DFT results

According to r2SCAN on HSE06 geometries, a defect pair of an Al monovacancy and an Y substitutional on Al (V_Al–Y_Al) in aluminium nitride (AlN) (charge -1, spin 1, about Cs symmetry, nucleus: N with 2 Al at 1.78 to 1.79 Å and 1 Y at 2.10 Å, 3.16 Å from the atom with the most spin) (remark: the sign means little, as η is near 1) has a CQ(¹⁴N) of 2.64 MHz.
At the PBEsol on HSE06 geometries level, a defect pair of a H interstitial defect and a Mg substitutional on B (H_i–Mg_B) in h-boron nitride in P63/mmc (at the measured lattice, charge -1, spin 1/2, about Cs symmetry, nucleus: N with 3 B at 1.45 to 1.51 Å and 1 Mg at 2.25 Å, 1.51 Å from the atom with the most spin) (remark: this charge is never the stable one; the sign means little, as η is near 1) shows a CQ(¹⁴N) of -0.55 MHz.
According to r2SCAN on HSE06 geometries, a defect pair of interstitial Ga and a B substitutional on Ga (Ga_i–B_Ga) in gallium mononitride (GaN) (charge 0, spin 1/2, about Cs symmetry, nucleus: N with 4 Ga at 1.92 to 1.96 Å, 3.92 Å from the atom with the most spin, mean of 2 alike) has a CQ(¹⁴N) of -0.54 MHz and a Voronoi spin population of the atom of 0.036 electrons.